transition-state theory on HSE06-D3(BJ)//r2SCAN+rVV10 (no better than guessing on published processes) gives the initial uptake of dichlorobis(cyclopentadienyl)hafnium with no inhibitor on amorphous Si3N4 with 4.3 NH2 and 4.3 NH per nm² versus amorphous SiO2 with 4.1 OH per nm² (precursor at 10 Pa) (remark: r2SCAN+rVV10 missed its lab check on sticking probabilities; first steps on ideal surfaces, not a film's selectivity; one patch of a glass that a learned potential made; the reference surface relaxed to a lower form; the slab has a lower form; this approach missed its lab check on selectivity; uptake on SiO2 may be too low) a log10 of the ratio of the uptake rate on Si3N4 to that on SiO2 at 250 °C of -2.7 and a log10 of the ratio of the uptake rate on Si3N4 to that on SiO2 at 350 °C of -1.7.